{"compound": "reaction CH3CH2OH* → CH3CHOH* + H* on Ru(0001) precovered with 1.3 hfac per nm²", "system": "1.59 nm² cell, hfac: hexafluoroacetylacetonate", "method": "r2SCAN+rVV10//rev-vdW-DF2", "remark": "the same calculation in rev-vdW-DF2 missed its lab check on clean surfaces' barriers; any barrier to entering the layer is left out", "energy of the activated complex relative to the reactant in the gas phase [eV]": -0.66}